First-principles data

amorphous InGaZnO4 of low density (5.24 g/cm³), Ga atom (neighbours O at 1.83, 1.84, 2.00, 2.02 and 2.04 Å; nearest metal Ga at 2.80 Å), defect-free, quenched sample 3 | r²SCAN ΔSCF (remark: not checked against measurements; a learned potential made the glass) | core-electron binding energy shift ΔCEBE of Ga 2p from the Ga mean in the defect-free film 0.24 eV